r²SCAN molecular dynamics run on initially adsorbate-free p(2×2) asymmetric-dimer Si(100) slab with F added at an areal density of 16.9 nm⁻², one impact of a neutral 25 eV Ar atom, along the normal, aimed 0.1 Å from the highest Si atom, closest distance of the line 1.43 Å to F 0.7 Å above the top and 1.53 Å to F 0.7 Å above the top, with the slab at 0 K, depths taken from the host's highest atom, positive beneath, negative above (remark: the total energy wasn't well conserved; one trajectory, not a mean) finished: substrate kinetic energy Ek at 81.4 fs = 8.36 eV, substrate kinetic energy Ek at 111.3 fs = 7.81 eV, substrate kinetic energy Ek at 152.5 fs = 7.86 eV, substrate kinetic energy Ek at 527.3 fs = 5.05 eV
r²SCAN on HSE06 geometries run on wurtzite AlN (P6₃mc, No. 186), germanium at the aluminum position next to a nitrogen monovacancy, charge +1, spin 1/2, about Cs symmetry, nucleus: Ge with 3 N at 1.93 Å, part of the defect and with the most spin (remark: the isotropic part lacks core polarization) finished: isotropic ⁷³Ge hyperfine constant = -417 MHz, ⁷³Ge dipolar hyperfine constant T (A∥ = a_iso + 2T) = -9.49 MHz
transition-state theory with Eckart tunneling on PW6B95-D3(BJ)//ωB97X-D3(BJ) run on the gas-phase ligand exchange PtF6 + Ga(CH3)3 → Pt(CH3)F5 + Ga(CH3)2F (remark: not checked against measurements; in ωB97M-V at 300 °C it's limited by collisions, so only an upper bound; a far lower saddle may exist; overstated, as the saddle lies below the reactants; strong spin-orbit coupling is left out) finished: log₁₀ of the second-order rate constant (cm³ molecule⁻¹ s⁻¹) in the infinite-pressure limit at 100 °C = -9.6, log₁₀ of the second-order rate constant (cm³ molecule⁻¹ s⁻¹) in the infinite-pressure limit at 200 °C = -9.6, log₁₀ of the second-order rate constant (cm³ molecule⁻¹ s⁻¹) in the infinite-pressure limit at 300 °C = -9.5, log₁₀ of the second-order rate constant (cm³ molecule⁻¹ s⁻¹) in the infinite-pressure limit at 400 °C = -9.5
harmonic transition-state theory on RPBE//rev-vdW-DF2 run on CH₃OH* dissociation to CH₂OH* and H* on the Ru(101̄5) surface at a Cp precoverage of 1.8 nm⁻², 1.69 nm² surface supercell (remark: the barrier may be too high, as the path starts above the reactants' lowest state) finished: log10 of the forward rate constant in s⁻¹ at 200 °C = 5.3, log10 of the forward rate constant in s⁻¹ at 300 °C = 6.4, log10 of the forward rate constant in s⁻¹ at 400 °C = 7.2, 300 °C reverse rate constant per site at unit coverages, log10(k/s⁻¹) = 3.8
HISS run on interstitial F in a non-crystalline In-Ga-Zn mixed oxide (In:Ga:Zn = 1:2:1 by moles of metal), site where it relaxes to a fluoride ion in the -1 charge state, d(F–Ga) = 2.03 Å, d(F–In) = 2.32, 2.58 Å, EF = EC, μ_F = ½E(F₂) (remark: a learned potential made the glass; not checked against measurements; one site in one model) finished: formation energy in charge state -1 = -3.82 eV
harmonic transition-state theory on optB88-vdW//rev-vdW-DF2 run on dissociation of adsorbed SiClN(CH₃)₂ into adsorbed SiN(CH₃)₂ and Cl on the Co/Si-terminated CoSi₂(110) surface (remark: the same calculation in rev-vdW-DF2 missed its lab check on barriers) finished: log10 of the forward rate constant in s⁻¹ at 200 °C = 10.2, log10 of the forward rate constant in s⁻¹ at 300 °C = 10.9, log10 of the forward rate constant in s⁻¹ at 400 °C = 11.4, 300 °C reverse rate constant per site at unit coverages, log10(k/s⁻¹) = 7.3
r2SCAN run on transgranular (lattice) diffusion of Nb in fcc Rh (remark: this method missed its lab check) finished: migration barrier of the Nb_Rh–V_Rh complex = 1.98 eV
HSE06 (relaxed in HSE06) + transition-state theory with r²SCAN prefactors run on H interstitial in amorphous In-Si-O (In:Si = 14:1), model 1 (152 atoms/cell) (remark: a learned potential made the glass; the activation energy is too high, to judge by measurements on In-Ga-Zn oxides) finished: log₁₀(D / cm² s⁻¹) in charge state +1 at 100 °C = -18.4, log₁₀(D / cm² s⁻¹) in charge state +1 at 200 °C = -14.8, log₁₀(D / cm² s⁻¹) in charge state +1 at 300 °C = -12.5, log₁₀(D / cm² s⁻¹) in charge state +1 at 400 °C = -10.9
rev-vdW-DF2//r²SCAN+rVV10 run on initially clean amorphous InGaZnO₄ after adsorption of 7.7 HBr/nm², removal of one surface atom as ZnBr2(g), surface unit cell of 1.16 nm² (remark: not checked against measurements; a rebuilt layer, which a real surface needn't reach; an upper bound; one patch of a glass that a learned potential made) finished: E_removal (easiest site found, any ligands from the surface) = 1.43 eV
RPBE on r²SCAN geometries run on fluorinated (1̄11) surface of monoclinic HfO₂, carrying 18.3 F per nm², after 4.6 exchanges per nm², each of an O for 2 F, one impact of a neutral 50 eV Ar atom, incidence along the surface normal, lateral distance 0.85 Å to the F atom 2.1 Å below the top and 1.61 Å to the Hf atom 2.9 Å below the top, slab temperature 0 K, at peak projectile force (remark: not checked against measurements; one trajectory, not a mean) finished: PE vs. resting slab + distant projectile = 13.10 eV
PBEsol ΔSCF on r²SCAN+rVV10 geometries run on trimethylsilylated α-cristobalite SiO₂(101) (2.4 OSiMe3/nm², 2.4 OH/nm²), S atom (in Cl2OS; bonded to O and 2 Cl, and to C of the surface) of reacted SOCl2 (turned into CH3Cl2OS (with CH3 from the slab, on Si)), at a coverage of 0.61/nm² (remark: its lab check passed, but had no case like this; one of several forms of this termination; other products may be lower; less sure, as electrons probably drifted into a level that the hole pulls down) finished: BE(S 2p3/2) relative to E_vac of the surface prior to adsorption (single-line experimental calibration) = 171.48 eV
r2SCAN run on amorphous InGaZnO_x (In/Ga/Zn molar ratio 2/3/1), Ga atom (bonded to 4 O; 3.78 Å from the defect) at interstitial H (charge -1; as H on metal; nearest metals In at 1.9 Å, In at 2.0 Å, Ga at 2.7 Å, In at 3.1 Å and Zn at 3.2 Å) (remark: not checked against measurements; a learned potential made the glass; usually not the lowest form at this charge; includes a lasting rearrangement of the glass; without the cell's charged background, about 0.2 eV higher per unit of positive charge; with the core hole its sign may differ) finished: ΔEB(Ga 1s, initial state) with respect to the pristine-film Ga average = -0.03 eV, Ga 1s binding energy shift in the initial-state approximation, relative to the same atom without the defect = -0.36 eV
LAK on r²SCAN geometries run on non-crystalline In-Ga oxide of metal composition In:Ga = 2:1, O atom (bonded to 2 In and 2 Ga; 3.88 Å from the defect) at an O vacancy (charge 0; the missing O was bonded to 3 In; nearest metals In at 1.6 Å, In at 1.9 Å, In at 2.3 Å, In at 3.3 Å and In at 3.5 Å) (remark: such values missed their lab check; a learned potential made the glass) finished: C_Q(¹⁷O) = -1.19 MHz
DD-PBE0 on HSE06 geometries run on monoclinic ZrO₂ (P2₁/c, No. 14), silicon at the zirconium position next to a hydrogen interstitial, charge 0, spin 1/2, about C1 symmetry, nucleus: Si with 3 O at 1.63 to 1.66 Å and 1 Zr at 2.87 Å, part of the defect and with the most spin (remark: this charge is never the stable one) finished: Voronoi atomic spin population ρ = 0.387 electrons
r2SCAN run on interstitial N in the Si₄O₅N₂/Si(001) interface region, bonded to 3 Si (charge +1) or 2 Si (charge -1), 1.5 Å into Si from interface 2 (remark: one site in one model; shallow levels aren't counted; includes a wider rearrangement of the stack; its rebonding leaves an atom further out short of a bond; the defect moves or rebonds away from this site) finished: q(EF = E_VBM), Si = 1 e, thermodynamically stable charge state for EF at the Si CBM = -1 e
PBEsol (partly with r²SCAN force constants) + T-matrix run on wurtzite ZnO (P63mc), As on Zn's site, charge +1 (remark: not checked against measurements; the defect's scattering is probably a little low; a charged defect's resonance can depend on the cell's size; rough, as an atom is too loosely held to be harmonic; rough, as it relaxed to another structure than r2SCAN's; that move may be an artifact of one k-point) finished: f_res,min from the phonon scattering phase shifts, sharp or broad resonance = 0.82 THz
r2SCAN run on amorphous In-Ga-Zn oxide (In:Ga:Zn = 3:1:1), O atom (bonded to 4 In; 3.77 Å from the defect) at an O vacancy holding two H (charge +2; as one H on metal and a hydroxyl; the missing O was bonded to 4 In; nearest metals In at 2.1 Å, In at 2.5 Å, In at 2.6 Å, In at 3.1 Å and In at 3.7 Å) (remark: not checked against measurements; a learned potential made the glass; without the cell's charged background, about 0.2 eV higher per unit of positive charge; with the core hole its sign may differ) finished: ΔEB(O 1s, initial state) with respect to the pristine-film O average = -0.18 eV, O 1s binding energy shift in the initial-state approximation, relative to the same atom without the defect = -0.02 eV
transition-state theory with Eckart tunneling on r²SCAN-D4//ωB97X-D3(BJ) run on gas-phase oxidative addition Ru(tmm)(CO)2 + H2S → RuH(tmm)(SH)(CO)2, tmm: trimethylenemethane (remark: the same calculation in ωB97M-V missed its lab check on rates; needs a change of spin, so may be far slower; may be far slower at low pressure; a path in another spin may be far faster) finished: log10 of the high-pressure rate constant k∞ (cm³ molecule⁻¹ s⁻¹) on the triplet potential energy surface at T = 100 °C = -25.5, log10 of the high-pressure rate constant k∞ (cm³ molecule⁻¹ s⁻¹) on the triplet potential energy surface at T = 200 °C = -22.7, log10 of the high-pressure rate constant k∞ (cm³ molecule⁻¹ s⁻¹) on the triplet potential energy surface at T = 300 °C = -20.8, log10 of the high-pressure rate constant k∞ (cm³ molecule⁻¹ s⁻¹) on the triplet potential energy surface at T = 400 °C = -19.5
LAK on r²SCAN geometries run on non-crystalline In-Zn oxide of metal composition In:Zn = 5:1, O atom (bonded to 3 In and 1 Zn; 3.07 Å from the defect) at an O vacancy holding two H (charge 0; as two H on metals; the missing O was bonded to 3 In; nearest metals In at 1.8 Å, In at 2.2 Å, In at 2.3 Å, In at 3.1 Å and In at 3.3 Å) (remark: such values missed their lab check; a learned potential made the glass; includes a lasting rearrangement of the glass; the sign means little, as η is near 1) finished: C_Q(¹⁷O) = -2.78 MHz
r²SCAN+rVV10//rev-vdW-DF2 run on reaction Ti(N(CH3)2)2Cl2* + H* → Ti(N(CH3)2)Cl2* + HN(CH3)2* on Si-terminated C54-TiSi2(111) precovered with 13.9 H per nm², 1.36 nm² surface supercell (remark: the same calculation in rev-vdW-DF2 missed its lab check on clean surfaces' barriers; the surface itself rearranges; the layer rearranges into a higher form than its reference, and a lower one may exist; may include a further rebuilding of the surface; the barrier may be too low, as DFT didn't follow the whole path; DFT didn't follow the whole path) finished: reaction barrier referenced to the separately adsorbed reactants = 1.39 eV
RPBE run on O diffusion along the Σ5 (001) twist grain boundary in bcc Mo (remark: the same calculation in r2SCAN missed its lab check) finished: ΔE_sub of O relative to the most stable O state there = 1.02 eV, relative stability of the O interstitial (energy above the lowest-energy O state there) = 0.00 eV
r2SCAN run on Au in place of Cu at a Σ5 symmetric tilt grain boundary in FCC Cu (boundary plane (310), tilt axis [001]), boundary decorated with one Au atom per 0.20 nm², elongated along its normal at 0 K with the cross-section held fixed, bicrystal cell of 40 sites, smallest width 3.6 Å, interboundary distance 12 Å, strain computed from the undecorated bicrystal's length finished: d_Cu–Cu, most-stretched bond, at 0% strain = 2.47 Å, largest void radius at 0% strain (measured to the nearest nucleus) = 2.0 Å
HSE06 on r²SCAN geometries run on amorphous In-Zn oxide (In:Zn = 1:1), O atom (bonded to 2 In and 2 Zn; 3.35 Å from the defect) (the lower in coupling of 2 such) at an O vacancy (charge 0; the missing O was bonded to 1 In and 2 Zn; nearest metals Zn at 1.7 Å, In at 1.8 Å, Zn at 2.3 Å, Zn at 3.4 Å and Zn at 3.5 Å) (remark: such values missed their lab check; a learned potential made the glass; the structure isn't a minimum in HSE06) finished: C_Q(¹⁷O) = -1.31 MHz
rev-vdW-DF2 run on the reaction Ti(N(CH3)2)2Cl2* → Ti(N(CH3)2)2Cl* + Cl* on Al-terminated Al3Ti(110) precovered with 7.1 CH3 per nm², 1.4 nm² cell (remark: this method missed its lab check on clean surfaces' barriers; the layer has a lower arrangement that the search missed; the layer rearranges into a higher form than its reference, and a lower one may exist; the search may have missed a lower arrangement of the layer; the layer is metastable; only an estimate, as no saddle converged; it binds differently on the clean surface) finished: change in transition-state energy from the clean surface, with both energies relative to the gas = 1.90 eV